{"compound": "Ba0.5Sr0.5ZrO3/PbZrO3 on Ba0.5Sr0.5ZrO3(001)", "method": "a dielectric-dependent hybrid with spin–orbit coupling", "remark": "this method failed a lab check: barrier for electrons", "CBM of PbZrO₃ relative to Ba₀.₅Sr₀.₅ZrO₃ [eV]": -1.132}